## aqueous Si–N bond cleavage by H2O, assisted by H3PO4, in the hydrogen-rich nitride or polysilazane cluster model SiH2(NH2)-NHSiH3, 3 additional explicit H₂O, etchant at 1 mol L⁻¹, associative reaction path
ωB97M-V/SMD//B3LYP-D4 results
remark: this method missed its lab check; no saddle was found, so a constrained structure stands in for it
electronic energy of the sixth transition state relative to the separated reactants (Si-N breaks): -72.2 kJ/mol